{"formula": "acetylacetone (enol) adsorbed on hydroxylated anatase TiO2(001), with 4.7 terminal OH per nm²", "case": "coverage 0.78 per nm², intact", "xc": "r²SCAN+rVV10", "remark": "the real surface's reconstruction is left out", "closest bonding distance of adsorbate O to surface Ti [Å]": 2.22, "minimum H-bond length, surface O-H···O (H···acceptor distance) [Å]": 2.04, "largest adsorption-induced change in C-O bond length [Å]": 0.023, "largest adsorption-induced change in O-H bond length [Å]": -0.016, "largest C-C bond length change upon adsorption [Å]": -0.015}
{"formula": "atomic O adsorbed on TiN(111), with a full layer of F in the places of the next N", "case": "coverage 1.08 per nm²", "xc": "RPBE", "remark": "an idealized termination; a bond of the surface opens", "closest bonding distance of adsorbate O to surface Ti [Å]": 1.95}
{"formula": "atomic O adsorbed on bare C54-TiSi2(001)", "case": "coverage 0.64 per nm²", "xc": "r²SCAN+rVV10", "remark": "the thin slab distorts; the surface is metastable, as it has a lower form", "closest bonding distance of adsorbate O to surface Ti [Å]": 1.88, "closest bonding distance of adsorbate O to surface Si [Å]": 1.67}
{"formula": "atomic oxygen on the bare Ti(0001) surface", "case": "coverage 0.84 per nm²", "xc": "RPBE", "remark": "the slab's magnetism is unchecked", "closest bonding distance of adsorbate O to surface Ti [Å]": 1.95}